According to PBEsol on HSE06 geometries, a magnesium dopant on an aluminum site neighboring interstitial hydrogen in alpha-Al2O3 (R-3c, No. 167) (charge +2, spin 1, about C1 symmetry, nucleus: Al with 6 O at 1.83 to 2.01 Å, 1.99 Å from the atom with the most spin) has a ²⁷Al quadrupolar coupling constant of 5.08 MHz and a Voronoi atomic spin population ρ of -0.008 electrons.